r2SCAN predicts that a Ga atom (bonded to 5 O; 3.44 Å from the defect) at an O vacancy (charge +2; the missing O was bonded to 1 In, 1 Ga and 2 Zn; nearest metals Zn at 2.0 Å, Ga at 2.1 Å, Zn at 2.1 Å, In at 2.9 Å and Zn at 3.1 Å) in reduced-density amorphous InGaZnO₄ (ρ = 4.75 g cm⁻³) (remark: such values missed their lab check; a learned potential made the glass) has a ⁷¹Ga QCC (C_Q) of 18.0 MHz and an asymmetry parameter η of the electric field gradient tensor of 0.24.